Computed values

At the r2SCAN+rVV10 level, a freestanding (010)-oriented monoclinic ZrO₂ (P21/c) thin film with a thickness of 8 cation layers (bare) (remark: not checked against measurements) shows a surface energy per unit area (mean of both faces) of 1.62 J m-2, an energy with respect to the bulk monoclinic (P21/c) phase of 339.2 meV per cation and an absolute difference in E_vac between the top and bottom surfaces of 0.00 eV.